Simulation summary

BaMoO4 in I41/amd was studied in DFT (PBEsol), where its Voigt–Reuss–Hill shear modulus equals 14.96 GPa, its Young's modulus (Voigt–Reuss–Hill average) equals 41.23 GPa, its elastic stiffness constant C11 equals 99.25 GPa, its elastic stiffness constant C12 equals 18.94 GPa and its elastic stiffness constant C13 equals 35.24 GPa. Within DFT (PBEsol), ordered Ga0.5Al0.5BSb2 in Pmm2 is found to have a Voigt–Reuss–Hill shear modulus of 43.08 GPa, a Young's modulus (Voigt–Reuss–Hill average) of 107.6 GPa, a highest zone-center phonon frequency of the computed cell of 517.9 cm⁻¹, an energy relative to the composition-weighted average of GaAl3Sb4 and GaB3Sb4 in their Pmm2 forms of 102.3 meV atom⁻¹, a ν (Hill average) of 0.249 and an estimated Vickers hardness (empirical correlation) of 6.505 GPa. ordered Mg0.5Cd1.5PbO4 in R-3m was studied in PET-OMat-S+D3(BJ) (machine-learned potential), where its Voigt–Reuss–Hill shear modulus equals 26.87 GPa, its Young's modulus (Voigt–Reuss–Hill average) equals 74.94 GPa, its elastic stiffness constant C11 equals 156.4 GPa, its elastic stiffness constant C12 equals 106.2 GPa, its elastic stiffness constant C13 equals 90.49 GPa and its elastic stiffness constant C33 equals 182.0 GPa. Within PET-OMAD-S+D3(BJ) (machine-learned potential), KMgAgTe2 in I-4m2 is found to have a Voigt–Reuss–Hill shear modulus of 12.23 GPa, a Young's modulus (Voigt–Reuss–Hill average) of 32.41 GPa, an elastic stiffness constant C11 of 61.79 GPa, an elastic stiffness constant C12 of 13.65 GPa, an elastic stiffness constant C13 of 17.55 GPa and an elastic stiffness constant C33 of 57.36 GPa. Within EAM (force field), AuTi2 in I4/mmm (remark: doubtful: it relaxed to a cell whose proportions differ from the given one's by over 8%) is found to have a Voigt–Reuss–Hill shear modulus of 26.93 GPa, a Young's modulus (Voigt–Reuss–Hill average) of 74.68 GPa, an elastic stiffness constant C11 of 161.8 GPa, an elastic stiffness constant C12 of 65.56 GPa, an elastic stiffness constant C13 of 100.6 GPa and an elastic stiffness constant C33 of 130.0 GPa. Within PET-OMat-S (machine-learned potential), AlPd2Pt in P4/mmm is found to have a Voigt–Reuss–Hill shear modulus of 58.95 GPa, a Young's modulus (Voigt–Reuss–Hill average) of 159.2 GPa, an elastic stiffness constant C11 of 242.0 GPa, an elastic stiffness constant C12 of 132.1 GPa, an elastic stiffness constant C13 of 157.4 GPa and an elastic stiffness constant C33 of 219.2 GPa. ordered Hg0.2Cd0.8Se in I-4 was studied in PET-OMAD-S (machine-learned potential), where its Voigt–Reuss–Hill shear modulus equals 14.71 GPa, its Young's modulus (Voigt–Reuss–Hill average) equals 40.28 GPa, its elastic stiffness constant C11 equals 67.01 GPa, its elastic stiffness constant C12 equals 40.85 GPa, its elastic stiffness constant C13 equals 45.64 GPa and its elastic stiffness constant C33 equals 61.95 GPa. Cl4LiMgNa in P2/m was studied in SevenNet-l3i5 (machine-learned potential), where its Voigt–Reuss–Hill shear modulus equals 12.78 GPa, its Young's modulus (Voigt–Reuss–Hill average) equals 32.01 GPa, its highest zone-center phonon frequency of the computed cell equals 322.8 cm⁻¹, its energy relative to the composition-weighted average of Li2MgCl4 and Na2MgCl4 in their Cmmm forms equals -2.018 meV atom⁻¹, its ν (Hill average) equals 0.252 and its longitudinal sound speed in the polycrystalline material equals 4.318 km/s. ordered In0.25Ga0.75P0.75Sb0.25 in Pm was studied in DFT (PBEsol), where its Voigt–Reuss–Hill shear modulus equals 37.39 GPa, its Young's modulus (Voigt–Reuss–Hill average) equals 94.70 GPa, its ν (Hill average) equals 0.267, its estimated Vickers hardness (empirical correlation) equals 5.646 GPa, its longitudinal sound speed in the polycrystalline material equals 4.962 km/s and its transverse sound velocity v_t of the polycrystalline aggregate equals 2.800 km/s. Within MACE-MPA-0 (machine-learned potential), Pt2Ti3W in P4/mmm is found to have a Voigt–Reuss–Hill shear modulus of 62.79 GPa, a Young's modulus (Voigt–Reuss–Hill average) of 169.8 GPa, an elastic stiffness constant C11 of 253.8 GPa, an elastic stiffness constant C12 of 169.8 GPa, an elastic stiffness constant C13 of 150.6 GPa and an elastic stiffness constant C33 of 273.2 GPa. CuMo2O8Y in P-1 was studied in MACE-MPA-0 (machine-learned potential), where its Voigt–Reuss–Hill shear modulus equals 39.04 GPa, its Young's modulus (Voigt–Reuss–Hill average) equals 100.3 GPa, its ν (Hill average) equals 0.285, its longitudinal sound speed in the polycrystalline material equals 5.150 km/s, its transverse sound velocity v_t of the polycrystalline aggregate equals 2.826 km/s and its Debye temperature Θ_D from the average sound velocity equals 395.2 K. Within PET-OMAD-S (machine-learned potential), AsBr6Li2Rb in R-3 is found to have a Voigt–Reuss–Hill shear modulus of 7.00 GPa, a Young's modulus (Voigt–Reuss–Hill average) of 17.84 GPa, an elastic stiffness constant C11 of 30.30 GPa, an elastic stiffness constant C12 of 9.40 GPa, an elastic stiffness constant C13 of 5.87 GPa and an elastic stiffness constant C33 of 19.38 GPa. BiCs2PSr2 in P4mm was studied in SevenNet-l3i5 (machine-learned potential), where its Voigt–Reuss–Hill shear modulus equals 3.29 GPa, its Young's modulus (Voigt–Reuss–Hill average) equals 9.27 GPa, its elastic stiffness constant C11 equals 28.70 GPa, its elastic stiffness constant C12 equals 6.21 GPa, its elastic stiffness constant C13 equals 15.05 GPa and its elastic stiffness constant C33 equals 28.77 GPa. HgIn4SeTe2 in P2/m was studied in PET-MAD-S 1.6 (machine-learned potential), where its Voigt–Reuss–Hill shear modulus equals 16.47 GPa, its Young's modulus (Voigt–Reuss–Hill average) equals 43.12 GPa, its ν (Hill average) equals 0.309, its longitudinal sound speed in the polycrystalline material equals 2.853 km/s, its transverse sound velocity v_t of the polycrystalline aggregate equals 1.501 km/s and its Debye temperature Θ_D from the average sound velocity equals 164.1 K. AlC3Nb2Ti in R3m was studied in MACE-MPA-0 (machine-learned potential) (remark: doubtful: the cell is unstable against strain in DFT), where its Voigt–Reuss–Hill shear modulus equals 51.35 GPa, its Young's modulus (Voigt–Reuss–Hill average) equals 141.0 GPa, its elastic stiffness constant C11 equals 375.8 GPa, its elastic stiffness constant C12 equals 157.9 GPa, its elastic stiffness constant C13 equals 128.9 GPa and its elastic stiffness constant C33 equals 191.6 GPa. Within DFT (PBEsol), KLaTe2 in R-3m is found to have a Voigt–Reuss–Hill shear modulus of 15.42 GPa, a Young's modulus (Voigt–Reuss–Hill average) of 38.83 GPa, an elastic stiffness constant C11 of 52.48 GPa, an elastic stiffness constant C12 of 15.35 GPa and an elastic stiffness constant C13 of 17.74 GPa. Within MACE-MPA-0 (machine-learned potential), ordered Mg0.5Hg0.5SnAs2 in I-4 is found to have a Voigt–Reuss–Hill shear modulus of 13.01 GPa, a Young's modulus (Voigt–Reuss–Hill average) of 35.71 GPa, an elastic stiffness constant C11 of 59.60 GPa, an elastic stiffness constant C12 of 42.46 GPa, an elastic stiffness constant C13 of 40.35 GPa and an elastic stiffness constant C33 of 54.18 GPa. Al2SSe2 in I4_1md was studied in MACE-MPA-0 (machine-learned potential), where its Voigt–Reuss–Hill shear modulus equals 8.60 GPa, its Young's modulus (Voigt–Reuss–Hill average) equals 23.24 GPa, its elastic stiffness constant C11 equals 68.57 GPa, its elastic stiffness constant C12 equals 15.16 GPa, its elastic stiffness constant C13 equals 8.28 GPa and its elastic stiffness constant C33 equals 42.57 GPa. Within PET-OMat-S (machine-learned potential), PdSiSn2Sr in I4mm is found to have a Voigt–Reuss–Hill shear modulus of 23.02 GPa, a Young's modulus (Voigt–Reuss–Hill average) of 61.49 GPa, an elastic stiffness constant C11 of 79.20 GPa, an elastic stiffness constant C12 of 49.22 GPa, an elastic stiffness constant C13 of 53.54 GPa and an elastic stiffness constant C33 of 92.39 GPa. C2CsKPd in P3m1 was studied in DFT (PBEsol), where its Voigt–Reuss–Hill shear modulus equals 13.03 GPa, its Young's modulus (Voigt–Reuss–Hill average) equals 34.70 GPa, its elastic stiffness constant C11 equals 32.79 GPa, its elastic stiffness constant C12 equals 18.92 GPa and its elastic stiffness constant C13 equals 12.33 GPa. Within PET-OMAD-S (machine-learned potential), Mo2N2TiV in Imm2 is found to have a Voigt–Reuss–Hill shear modulus of 119.8 GPa, a Young's modulus (Voigt–Reuss–Hill average) of 307.6 GPa, a ν (Hill average) of 0.284, a longitudinal sound speed in the polycrystalline material of 7.127 km/s, a transverse sound velocity v_t of the polycrystalline aggregate of 3.915 km/s and a Debye temperature Θ_D from the average sound velocity of 579.2 K. Within HSE06 hybrid DFT, Na3S4Ta in I-42m is found to have a Voigt–Reuss–Hill shear modulus of 7.15 GPa, a Young's modulus (Voigt–Reuss–Hill average) of 19.49 GPa, an elastic stiffness constant C11 of 32.96 GPa, an elastic stiffness constant C12 of 19.01 GPa, an elastic stiffness constant C13 of 20.21 GPa and an elastic stiffness constant C33 of 29.97 GPa. Within DFT (PBEsol), GeSi10C in P3m1 is found to have a Voigt–Reuss–Hill shear modulus of 57.45 GPa, a Young's modulus (Voigt–Reuss–Hill average) of 143.8 GPa, an elastic stiffness constant C11 of 166.6 GPa, an elastic stiffness constant C12 of 61.50 GPa, an elastic stiffness constant C13 of 48.43 GPa and an elastic stiffness constant C33 of 219.6 GPa. Within Stillinger-Weber (force field), CdHg3ZnTe5 in R3m is found to have a Voigt–Reuss–Hill shear modulus of 16.41 GPa, a Young's modulus (Voigt–Reuss–Hill average) of 43.88 GPa, an elastic stiffness constant C11 of 71.29 GPa, an elastic stiffness constant C12 of 34.62 GPa, an elastic stiffness constant C13 of 30.89 GPa and an elastic stiffness constant C33 of 68.78 GPa. Ag2TeO4 in Fddd was studied in MACE-MPA-0 (machine-learned potential) (remark: doubtful: it relaxed to a cell whose proportions differ from the given one's by over 8%), where its Voigt–Reuss–Hill shear modulus equals 10.58 GPa, its Young's modulus (Voigt–Reuss–Hill average) equals 29.05 GPa, its ν (Hill average) equals 0.373, its longitudinal sound speed in the polycrystalline material equals 3.019 km/s, its transverse sound velocity v_t of the polycrystalline aggregate equals 1.359 km/s and its Debye temperature Θ_D from the average sound velocity equals 177.9 K. Within EAM (force field), Al2CuTi in P4/mmm (remark: doubtful: it relaxed to a cell whose proportions differ from the given one's by over 8%) is found to have a Voigt–Reuss–Hill shear modulus of 35.57 GPa, a Young's modulus (Voigt–Reuss–Hill average) of 92.68 GPa, an elastic stiffness constant C11 of 110.8 GPa, an elastic stiffness constant C12 of 75.03 GPa, an elastic stiffness constant C13 of 59.96 GPa and an elastic stiffness constant C33 of 98.59 GPa. Br2Cs2F4Te in I4/mmm was studied in DFT (PBEsol), where its Voigt–Reuss–Hill shear modulus equals 3.18 GPa, its Young's modulus (Voigt–Reuss–Hill average) equals 8.78 GPa, its elastic stiffness constant C11 equals 20.38 GPa, its elastic stiffness constant C12 equals 7.23 GPa, its elastic stiffness constant C13 equals 9.47 GPa and its elastic stiffness constant C33 equals 18.44 GPa. Al5As4In2P3 in R3m was studied in PET-OMat-S (machine-learned potential), where its Voigt–Reuss–Hill shear modulus equals 36.94 GPa, its Young's modulus (Voigt–Reuss–Hill average) equals 93.37 GPa, its elastic stiffness constant C11 equals 120.5 GPa, its elastic stiffness constant C12 equals 41.33 GPa, its elastic stiffness constant C13 equals 33.98 GPa and its elastic stiffness constant C33 equals 133.5 GPa. Within PET-MAD-S 1.6 (machine-learned potential), ZnHfO3 in R-3 is found to have a Voigt–Reuss–Hill shear modulus of 41.07 GPa, a Young's modulus (Voigt–Reuss–Hill average) of 114.2 GPa, an elastic stiffness constant C11 of 304.9 GPa, an elastic stiffness constant C12 of 166.4 GPa, an elastic stiffness constant C13 of 103.6 GPa and an elastic stiffness constant C33 of 239.3 GPa. Within PET-MAD-S 1.6 (machine-learned potential), C5PbSi4 in P3m1 is found to have a Voigt–Reuss–Hill shear modulus of 131.5 GPa, a Young's modulus (Voigt–Reuss–Hill average) of 317.8 GPa, an elastic stiffness constant C11 of 387.2 GPa, an elastic stiffness constant C12 of 95.72 GPa, an elastic stiffness constant C13 of 65.40 GPa and an elastic stiffness constant C33 of 406.6 GPa. HgZn3Te3S in Cm was studied in Stillinger-Weber (force field), where its Voigt–Reuss–Hill shear modulus equals 22.55 GPa, its Young's modulus (Voigt–Reuss–Hill average) equals 60.44 GPa, its highest zone-center phonon frequency of the computed cell equals 401.7 cm⁻¹, its energy relative to the composition-weighted average of HgZn3S4 and HgZn3Te4 in their Cm forms equals 32.05 meV atom⁻¹, its ν (Hill average) equals 0.340 and its longitudinal sound speed in the polycrystalline material equals 3.885 km/s. Within PET-OMAD-S (machine-learned potential), ordered In0.5Ga0.5P0.5As0.5 in P3m1 is found to have a Voigt–Reuss–Hill shear modulus of 32.01 GPa, a Young's modulus (Voigt–Reuss–Hill average) of 82.01 GPa, an elastic stiffness constant C11 of 107.3 GPa, an elastic stiffness constant C12 of 46.44 GPa, an elastic stiffness constant C13 of 30.56 GPa and an elastic stiffness constant C33 of 132.5 GPa.